{"formula": "Cs5CuO2Te", "sg": "P4/mmm", "case": "neutral O vacancy, 36-atom cell, from the pure elements", "xc": "r²SCAN", "E_form [eV]": 4.55}
{"formula": "ZnCd2S2Se", "sg": "#156", "case": "neutral Cd vacancy defect (VCd) (next to 1 S and 3 Se), pure-element reservoirs, 24-atom supercell", "xc": "r²SCAN", "remark": "doubtful", "E_form [eV]": 3.45}
{"formula": "K2TaSnO6 (potassium tantalum tin oxide)", "sg": "#225", "case": "neutral interstitial O (O_i), pure-element reservoirs, 30-atom supercell", "xc": "PBEsol", "E_form [eV]": 1.57}
{"formula": "ordered Ti2Sn0.5Si0.5N", "sg": "#187", "case": "neutral Si on the Sn site (SiSn), pure-element reservoirs, 32-atom supercell", "xc": "PBEsol", "E_form [eV]": -0.39}
{"formula": "intermetallic TaRhCu4", "sg": "#216", "case": "neutral H at an interstitial site (H_i), pure-element reservoirs, 24-atom supercell", "xc": "HSE06", "remark": "doubtful: it includes the strain energy of another functional's geometry", "E_form [eV]": 0.29}
{"formula": "Fe6Ge2P", "sg": "#189", "case": "neutral Fe vacancy defect (VFe) (13-fold site), pure-element reservoirs, 27-atom supercell", "xc": "PBEsol", "E_form [eV]": 0.47}
{"formula": "WPt2Ge3 (tungsten platinum germanide)", "sg": "#26", "case": "neutral Pt on the Ge site (PtGe) (next to 2 Pt and 4 W), pure-element reservoirs, 24-atom supercell", "xc": "SevenNet-0 (machine-learned potential)", "remark": "doubtful: it relaxed to a cell whose proportions differ from the given one's by over 8%", "E_form [eV]": -0.11}
{"formula": "In4Ga2As3Sb3", "sg": "P1", "case": "neutral Ga-on-Sb antisite (next to 1 Ga and 3 In), 36-atom cell, from the pure elements", "xc": "PBEsol", "remark": "doubtful", "E_form [eV]": 1.07}
{"formula": "Si3CGe2", "sg": "Imm2", "case": "neutral C interstitial, 30-atom cell, from the pure elements", "xc": "LDA", "remark": "doubtful: it includes the strain energy of another functional's geometry", "E_form [eV]": 1.81}
{"formula": "CaPS3", "case": "neutral P vacancy in a sheet, 40-atom cell, from the pure elements", "xc": "HSE06", "remark": "doubtful: it includes the strain energy of another functional's geometry", "E_form [eV]": 4.32}
{"formula": "CdSnWO6 (cadmium tin tungsten oxide)", "sg": "#102", "case": "neutral O vacancy defect (VO) (3-fold site), pure-element reservoirs, 36-atom supercell", "xc": "r²SCAN+D3(BJ)-ATM", "E_form [eV]": 3.60}
{"formula": "CuCr5Se8 (copper chromium selenide)", "sg": "#119", "case": "neutral Cr vacancy defect (VCr) (6-fold site), pure-element reservoirs, 28-atom supercell", "xc": "optB88-vdW", "remark": "doubtful: it includes the strain energy of another functional's geometry", "E_form [eV]": 2.26}